Calculated properties

Calculations on the (100) surface of AlAu2 (Pnma) (13.6 Å film) with SOGGA yield an electron work function of 4.6 eV.
Calculations on Ge at the P position (Ge_{P}) in dittmarite-type KH2CoPO5 (1 in 4) with r²SCAN+rVV10 yield a total magnetization of the cell of 13 Bohr magnetons and a largest single-site spin moment (m_max) of 2.772 Bohr magnetons.
Calculations on the (010) surface of rubidium triiodide (RbI3) (Pnma) (13.1 Å film) with HSE06 yield an E_vac − E_VBM of 6.5 eV.
Calculations on neutral interstitial Cu (Cu_{i}) in CuPd3O6 (Cmmm) (30-atom cell, from the pure elements) with GGA-PBEsol yield an energy of formation of 0.9 eV.
Calculations on Sn at the Ru position (Sn_{Ru}) (site 2 of 2) in six-layer hexagonal barium ruthenium trioxide (1 in 6) with TM (remark: doubtful: it includes the strain energy of another functional's geometry) yield an energy of substitution of -1.5 eV.
Calculations on NiPdCo4 (P-6m2) with BEEF-vdW yield a density of states within about 0.2 eV of the Fermi energy of 0.790 states/eV per atom, a spin polarization P close to the Fermi level of -62.65 % and a largest single-site spin moment (m_max) of 1.748 Bohr magnetons.
With GGA-PBEsol, we obtain for SnPd2Sc (P6_3/mmc) (remark: without LO-TO splitting) an ω_max(Γ) of 213 cm⁻¹.
Calculations on the (001) surface of PtSbAs (P2_1/c) (6.3 Å film) with TM (remark: doubtful: it includes the strain energy of another functional's geometry) yield a surface energy σ of 0.9 J m⁻².
With MACE-MPA-0 (machine-learned potential), we obtain for Ga substituting for Al in BeAl2SiN4 (I-42m) (1 in 16) an energy of substitution of 1.9 eV.
With HSE06@PBE, we obtain for ZrHf2Se6 (C2/m) a computed bandgap of 1.2 eV.
Calculations on PdV (Pnma) with HSE06 (remark: doubtful: it includes the strain energy of another functional's geometry) yield a ΔE_f of -0.2 eV/atom.
Calculations on Pb substituting for In (site 3 of 3) in ScIn3Al4N8 (P3m1) (1 in 9) with r²SCAN yield a computed maximum bandgap in the neighbourhood of the Fermi energy of 0.980 eV and a computed HOMO-LUMO gap of 0.000 eV.
With r²SCAN, we obtain for the (110) surface of HfFeIrGa (F-43m) (4.3 Å film) an electron work function of 4.2 eV.
Calculations on Ru6Sc2B (Fm-3m) with PBEsol+SOC yield a density of states within about 0.4 eV of the Fermi energy of 1.299 states/eV per atom.
Calculations on a film, in (10-10) orientation, of AlTaTi (about 8 Å thick, with Ga for the outermost Al) with OFR2 yield a density of states within about 0.2 eV of the Fermi energy of 0.876 states/eV per atom.
Calculations on the (100) surface of AlGa2Sb3 (Cmc2_1) (13.0 Å film) with HSE06 yield a computed bandgap of 1.4 eV.